cubic TiOSe (space group No. 198) by HSE06 => theoretical band gap 1.94 eV